First-principles data

According to HSE, Ba2 Cu1 O6 U1(100) (I4/m) (11.4 Å film) has a net spin moment of 0.1 μ_B/atom. According to r2SCAN+rVV10, Co3 Cu1 Pt4(110) (P4/mmm) (3.8 Å film) has a net spin moment of 1.1 μ_B/atom.